Computed values

Crystal; Symmetry; Case; Method; Remark; Magnetization M [μB per atom]
Ca2CuFeO3S; P4/nmm; -; DFT (r2SCAN); -; 0.59
CePdCd; P-62m; (10-10) surface, 13.1 Å film; DFT (PBEsol); doubtful; 0.28
CoPt4Zn; P4/mmm; -; DFT (PBEsol); -; 0.43
O4TiV; -; film, in (010) orientation,, about 8 Å thick ({100} on the underlying tetragonal axes), with S for the outermost O; DFT (PBEsol); -; 0.17